triclinic ZnInGaTe2S2 (space group P1, #1) by HSE -> computed band gap 1.95 eV
hexagonal ScTiN (space group P-6m2, #187) by DFT-LDA -> density of states within about 0.2 eV of the Fermi level 0.477 states/eV per atom
tetragonal Cs2ScCl5 (space group P4/mmm, #123) by WC -> volume 34.3 Å³/atom
trigonal Cu2Al3 (space group P-3m1, #164) by HSE -> density of states within about 0.2 eV of the Fermi level 0.201 states/eV per atom
BiAlSb2S6 (space group R3m) by r2SCAN+D3(BJ) (remark: without LO-TO splitting) -> highest zone-center phonon frequency 364 cm-1
MgBeGe2AsP3 (space group P1) by GGA-PBEsol (remark: doubtful) -> static dielectric constant 13.2
PtNiAl2 (space group I-4m2) by TPSS -> density of states within about 0.2 eV of the Fermi level 0.238 states/eV per atom, mean Fermi velocity 7.757 10⁵ m/s
In4Al2P3Sb3 (space group P3m1), +0.8% uniaxial strain along [11-20] by MACE-MPA-0 (machine-learned potential) -> lowest optical phonon at the zone centre (negative if imaginary) 25.87 cm⁻¹